With HSE06 on r²SCAN geometries, we obtain for an In atom (bonded to 6 O at 2.06 to 2.33 Å) in InGaZnO4 (amorphous, quench rate = 3 K/ps) (defect-free, melt-quenched sample 4) (remark: such values missed their lab check, which had only other elements; a learned potential made the glass; the sign means little, as η is near 1) a ¹¹⁵In quadrupolar coupling constant C_Q of -238 MHz.

Calculations on the reaction N2H4* → NH2NH* + H* on Mo(110) precovered with 6.2 Br per nm² (1.12 nm² cell) with harmonic transition-state theory on r²SCAN+rVV10//rev-vdW-DF2 (remark: the same calculation in rev-vdW-DF2 missed its lab check on clean surfaces' barriers) yield a log10(k1/s⁻¹), forward step, T = 200 °C of 6.6, a log10(k1/s⁻¹), forward step, T = 300 °C of 7.7, a log10(k1/s⁻¹), forward step, T = 400 °C of 8.5 and a log10 of the reverse reaction rate per site in s⁻¹ at unit coverages and 300 °C of -2.4.

Calculations on the reaction O-[C3H9Si]* + MoCl5 → O-MoCl4* + [C3H9Si]Cl at a full inhibitor layer of (dimethylamino)trimethylsilane (bound by SiMe3(NMe2) + H* → SiC3H9* + C2H7N; 2.5 per nm²) on amorphous HfO2 with 6.7×10¹⁴ OH/cm² (A = 1.19 nm², P = 10 Pa) with transition-state theory on rev-vdW-DF2//r²SCAN+rVV10 (remark: not checked against measurements; an unconfirmed saddle; one patch of a glass that a learned potential made; other bonds change too; with estimated vibrations) yield a log10 of the first-order rate constant for reaction of the adsorbed species, in s⁻¹, at 400 °C of 0.0.

With TASK on r²SCAN geometries, we obtain for heavily doped SiGe (F-43m) with 3.7% substitution of Ge by In ([In] = 8.7×10²⁰ cm⁻³) (ordered alloy, neutral dopants in a periodic supercell, undoped r2SCAN lattice parameters, without SOC) (remark: not checked against measurements) a rigid-band EV − EF of the undoped host at the same hole density of 0.364 eV and a DOS(EF) of the pristine host under equivalent rigid-band hole doping of 3.9e+21 per eV per cm³.

With r²SCAN+rVV10, we obtain for methoxo(methyl)bis(methylcyclopentadienyl)hafnium adsorbed on a full inhibitor layer of 3-hexyne (bound by hexyne → C6H9* + ½ H2; 3.2 per nm²) on bare Ru(0001) (1.57 nm² cell) a minimum molecule–inhibitor H–H distance of 2.05 Å, a height of the precursor Hf atom above the topmost heavy atom of the undisturbed layer of 3.1 Å and a total Bader charge of the adsorbed molecule of 0.00 e.

With LAK on r²SCAN geometries, we obtain for an O atom (bonded to 1 In and 2 Ga; 3.30 Å from the defect) at an O vacancy (charge 0; the missing O was bonded to 2 In, 1 Ga and 1 Zn; nearest metals Zn at 1.7 Å, Ga at 1.7 Å, In at 2.6 Å, In at 3.0 Å and In at 3.7 Å) in amorphous In-Ga-Zn oxide (In:Ga:Zn = 3:2:1) (remark: such values missed their lab check; a learned potential made the glass) a C_Q(¹⁷O) of -4.02 MHz.

Calculations on Bi substituting for W in amorphous WN (mean value over the sites sampled) with PBEsol on r²SCAN geometries (remark: not checked against measurements; a learned potential made the glass; only 1 site gave a value; sites were chosen for an easy hop of the host's atom) yield a barrier to jump into a neighbouring W vacancy of 0.76 eV.

With HSE06-D3(BJ)//r²SCAN+rVV10, we obtain for the reaction Hf(CO)* + CO(g) → Hf(CO)2* at a top Hf atom (originally bonded to 6 F) on amorphous HfF4 (1.39 nm² cell) (remark: not checked against measurements; a state may be metastable; one site of one small amorphous model) a reaction energy of the ligand uptake step of 0.02 eV.

Calculations on SiF2I* → SiFI* + F* on the Si/Ti-terminated C54-TiSi2(131) surface (lattice parameters a < b < c) with optB88-vdW//rev-vdW-DF2 (remark: the same calculation in rev-vdW-DF2 missed its lab check) yield an ETS − EIS, with the adsorbed reactant as initial state of 0.65 eV.

Calculations on AlHMe2 adsorbed on bare CoSi2(111), ending in a Si-Co-Si trilayer (adsorbed as the whole molecule, 0.91 per square nanometre) with r²SCAN+rVV10 (remark: at best metastable, as a reacted form is lower in r2SCAN+rVV10) yield a shortest nonbonded H···Si distance between adsorbate H and surface Si of 3.27 Å.

Calculations on tetrakis(dimethylamido)hafnium adsorbed on a full inhibitor layer of butylphosphonic acid (bound by BuPO3H2 + OH* → PC4H10O3* + H2O; 4.5 per nm²) on hydroxylated monoclinic ZrO2(-111) facet bearing 4.5 bridging OH groups per square nanometer (1.33 nm² periodic slab model) with transition-state theory on r²SCAN+rVV10 (remark: not checked against measurements; the reference layer relaxed to a lower form; with estimated vibrations) yield an Arrhenius activation energy of molecular desorption at 250 °C of 0.65 eV, a log10 of the attempt frequency for molecular desorption in s⁻¹ at 250 °C of 19.1, a log10 of the molecular desorption rate constant in s⁻¹ at 150 °C of 11.3 and a log10 of the molecular desorption rate constant in s⁻¹ at 250 °C of 12.8.

Calculations on electron-impact ion-pair formation from gas-phase Si(O)H(OH) yielding rearranged Si(O)H⁺ and the OH⁻ anion with r²SCAN-D4//ωB97X-D3(BJ) (remark: not checked against measurements) yield a 0 K thermochemical threshold energy of 10.23 eV.